Simulation summary

When InGaAs<sub>2</sub> (P3m1) is calculated with DFT (PBE), the unit cell dimension a is 4.210 Å and the unit-cell edge length c is 6.954 Å. When the (010) surface of NiAg<sub>2</sub>Cu<sub>2</sub>Al<sub>5</sub> (Cm) (4.1 Å thick) is calculated with DFT (r2SCAN) (remark: doubtful: it includes the strain energy of another functional's geometry), the surface energy per unit area is 1.29 J m-2.